Calculated properties

formula; space group; case; measured; functional; remark; mean electron effective mass [electron masses]
PbSi2N4; I-42d; -; -; PBE; -; 0.26
Ba3Sn2As4; P21/c; +3.6% uniaxial strain along [001], other dimensions held; -; LDA; doubtful: the k-points may have missed a band edge, or a crossing of bands; 0.60
Sc2PbTiO6; P4/mmm; on the lattice of Sc2PbHfO6; -; PBE; -; 1.38
Cd3MgSSe3; R3m; -; -; optB88-vdW; -; 0.10
RbHSO4; P2_1/c; -; -; LAK; -; 0.50
AlB5N3P3; Amm2; -; -; r2SCAN+D3(BJ); -; 0.26
ScTaO4; P-4m2; -; -; r2SCAN; doubtful; 0.70
Al2B3N5; R3m; -1.5% [0001] uniaxial strain; -; PBEsol; -; 0.43
ordered Hf0.75Ti0.25O2; P-4m2; -; -; LDA; -; 1.20
sinoite (Si2N2O); -; +1.2% [100] uniaxial strain; -; PBEsol; -; 0.62
HgGa2S4; Aem2; -; -; PW91; -; 0.18
AgGaSeS; I212121; -; -; LDA; -; 0.07
Al2In6P7As; P3m1; using the Ga6Al2P7As cell parameters; -; PBEsol; -; 0.35
Pb2Cs2Cl3Br3; P-4m2; (001)-plane biaxial strain: -1%; -; PBEsol; -; 0.23
In2Sc2YN5; Cm; (001)-plane biaxial strain: -2%; -; PBE; -; 0.44
ordered Al0.5Ga0.5N; P3m1; -1% [1-100] uniaxial strain; -; TASK; -; 0.25
ZrSi3O8; Fmm2; -; -; r2SCAN; -; 0.74
rock-salt CsCl; -; -; -; PBEsol; -; 0.40
cubic perovskite TiBaO3; -; +2.4% biaxial strain parallel to (001), zero out-of-plane strain; unstrained TiBaO3 (P4mm): electron mass 6.5 m_e; PW91; -; 0.64
Zr2PbCaO6; I-42m; -; -; r2SCAN; doubtful; 0.52
Al2AsSb; R3m; -; -; PBEsol+D3(BJ); -; 0.11
senarmontite (Sb2O3); -; (001)-plane biaxial strain: +0.5%; -; LDA; -; 0.79
HfZrO4; P-4m2; +2% uniaxial strain along [110]; -; SCAN; -; 0.87
ordered GaP0.4As0.6; R3m; (0001)-plane biaxial strain: -1.5%; -; PBE; -; 0.05